{"compound": "tetragonal VMnZn3N4", "space_group": "No. 113", "method": "DFT (r2SCAN)", "maximum magnetic moment on an individual atom [μ_B]": 3.27, "net magnetization [T]": 0.00, "spin polarization ratio at the Fermi energy (absolute value) [%]": 0.00, "E(lowest non-FM order) − E(FM) [meV per magnetic atom]": -8}
{"compound": "orthorhombic CoSrO2F", "space_group": "No. 74", "method": "r2SCAN+U", "maximum magnetic moment on an individual atom [μ_B]": 2.01, "net magnetization [T]": 0.00, "spin polarization ratio at the Fermi energy (absolute value) [%]": 0.00, "E(lowest non-FM order) − E(FM) [meV per magnetic atom]": -34.3}
{"compound": "monoclinic Co8Mg3LiCsSi16O40F8", "space_group": "No. 12", "method": "r2SCAN+U+rVV10", "remark": "the magnetic order is undecided", "maximum magnetic moment on an individual atom [μ_B]": 2.63, "net magnetization [T]": 0.29, "E(lowest non-FM order) − E(FM) [meV per magnetic atom]": 0.0}
{"compound": "monoclinic Sc2Mn2S5", "space_group": "No. 8", "method": "r2SCAN+rVV10", "maximum magnetic moment on an individual atom [μ_B]": 4.22, "net magnetization [T]": 0.00, "E(lowest non-FM order) − E(FM) [meV per magnetic atom]": -148}
{"compound": "orthorhombic Cu2Ba3O5", "space_group": "No. 63", "method": "DFT (r2SCAN)", "maximum magnetic moment on an individual atom [μ_B]": 0.47, "net magnetization [T]": 0.00}
{"compound": "triclinic WRh2O7", "space_group": "No. 2", "method": "r2SCAN+rVV10", "remark": "the magnetic order is undecided", "maximum magnetic moment on an individual atom [μ_B]": 0.39, "net magnetization [T]": 0.00, "spin polarization ratio at the Fermi energy (absolute value) [%]": 0.00, "E(lowest non-FM order) − E(FM) [meV per magnetic atom]": -1}
{"compound": "monoclinic Sc3FeMn2ZnNa3O10", "space_group": "No. 8", "method": "DFT (r2SCAN)", "maximum magnetic moment on an individual atom [μ_B]": 3.80, "net magnetization [T]": 0.00, "E(lowest non-FM order) − E(FM) [meV per magnetic atom]": -218}
{"compound": "orthorhombic Ga3Mn3Mg4", "space_group": "No. 65", "method": "DFT (r2SCAN)", "maximum magnetic moment on an individual atom [μ_B]": 3.58, "net magnetization [T]": 0.00, "spin polarization ratio at the Fermi energy (absolute value) [%]": 0.00, "E(lowest non-FM order) − E(FM) [meV per magnetic atom]": -42}
{"compound": "MnRh3Sb4", "space_group": "C2/c", "method": "r2SCAN+rVV10", "maximum magnetic moment on an individual atom [μ_B]": 3.72, "net magnetization [T]": 0.26, "spin polarization ratio at the Fermi energy (absolute value) [%]": 10, "E(lowest non-FM order) − E(FM) [meV per magnetic atom]": 4.9}
{"compound": "CoNi2P", "space_group": "I-4", "method": "r2SCAN+rVV10", "maximum magnetic moment on an individual atom [μ_B]": 1.38, "net magnetization [T]": 0.00, "spin polarization ratio at the Fermi energy (absolute value) [%]": 0.00, "E(lowest non-FM order) − E(FM) [meV per magnetic atom]": -23}
{"compound": "triclinic Ru3As2", "space_group": "No. 2", "method": "r2SCAN+rVV10", "maximum magnetic moment on an individual atom [μ_B]": 0.31, "net magnetization [T]": 0.00, "spin polarization ratio at the Fermi energy (absolute value) [%]": 0.00, "E(lowest non-FM order) − E(FM) [meV per magnetic atom]": -8}
{"compound": "monoclinic RuBi2O6", "space_group": "No. 15", "method": "DFT (r2SCAN)", "maximum magnetic moment on an individual atom [μ_B]": 1.38, "net magnetization [T]": 0.00, "E(lowest non-FM order) − E(FM) [meV per magnetic atom]": -146}
{"compound": "monoclinic RuSi2O6", "space_group": "No. 14", "method": "DFT (r2SCAN)", "maximum magnetic moment on an individual atom [μ_B]": 1.13, "net magnetization [T]": 0.00, "spin polarization ratio at the Fermi energy (absolute value) [%]": 0.00, "E(lowest non-FM order) − E(FM) [meV per magnetic atom]": -60}
{"compound": "hexagonal Co4TaGe4", "space_group": "No. 186", "method": "DFT (r2SCAN)", "remark": "the magnetic order is undecided", "maximum magnetic moment on an individual atom [μ_B]": 1.54, "net magnetization [T]": 0.17, "spin polarization ratio at the Fermi energy (absolute value) [%]": 4, "E(lowest non-FM order) − E(FM) [meV per magnetic atom]": 0.0}
{"compound": "triclinic VRhOF4", "space_group": "No. 2", "method": "r2SCAN+U", "maximum magnetic moment on an individual atom [μ_B]": 1.45, "net magnetization [T]": 0.00, "spin polarization ratio at the Fermi energy (absolute value) [%]": 0.00, "E(lowest non-FM order) − E(FM) [meV per magnetic atom]": -9}
{"compound": "rhombohedral V3AlNaO8", "space_group": "No. 166", "method": "r2SCAN+U", "maximum magnetic moment on an individual atom [μ_B]": 0.81, "net magnetization [T]": 0.00, "E(lowest non-FM order) − E(FM) [meV per magnetic atom]": -3}
{"compound": "tetragonal ScNd2Ge2", "space_group": "No. 127", "method": "DFT (r2SCAN)", "remark": "4f moments left out", "maximum magnetic moment on an individual atom [μ_B]": 0.18, "net magnetization [T]": 0.05, "spin polarization ratio at the Fermi energy (absolute value) [%]": 8, "E(lowest non-FM order) − E(FM) [meV per magnetic atom]": 9}
{"compound": "PdS2O7", "space_group": "P-4n2", "method": "vdW-DF-cx", "maximum magnetic moment on an individual atom [μ_B]": 0.63, "net magnetization [T]": 0.00, "E(lowest non-FM order) − E(FM) [meV per magnetic atom]": -15}
{"compound": "tetragonal NiSiBO4", "space_group": "No. 82", "method": "r2SCAN+U", "maximum magnetic moment on an individual atom [μ_B]": 0.93, "net magnetization [T]": 0.17, "E(lowest non-FM order) − E(FM) [meV per magnetic atom]": 1}
{"compound": "NbFe2", "space_group": "I4/mmm", "method": "r2SCAN+rVV10", "maximum magnetic moment on an individual atom [μ_B]": 2.44, "net magnetization [T]": 1.06, "spin polarization ratio at the Fermi energy (absolute value) [%]": 1, "E(lowest non-FM order) − E(FM) [meV per magnetic atom]": 39.1}
{"compound": "trigonal Ga2Fe3Te6", "space_group": "No. 164", "method": "DFT (r2SCAN)", "maximum magnetic moment on an individual atom [μ_B]": 3.34, "net magnetization [T]": 0.00, "spin polarization ratio at the Fermi energy (absolute value) [%]": 0.00, "E(lowest non-FM order) − E(FM) [meV per magnetic atom]": -133}
{"compound": "monoclinic Al3Ti5Ba", "space_group": "No. 11", "method": "DFT (r2SCAN)", "maximum magnetic moment on an individual atom [μ_B]": 0.93, "net magnetization [T]": 0.00, "spin polarization ratio at the Fermi energy (absolute value) [%]": 0.00, "E(lowest non-FM order) − E(FM) [meV per magnetic atom]": -15}
{"compound": "tetragonal GaMn4CrV2", "space_group": "No. 139", "method": "DFT (r2SCAN)", "maximum magnetic moment on an individual atom [μ_B]": 3.31, "net magnetization [T]": 0.53, "spin polarization ratio at the Fermi energy (absolute value) [%]": 96}
{"compound": "tetragonal TiMnCaN3", "space_group": "No. 129", "method": "DFT (r2SCAN)", "maximum magnetic moment on an individual atom [μ_B]": 3.16, "net magnetization [T]": 0.00, "E(lowest non-FM order) − E(FM) [meV per magnetic atom]": -52}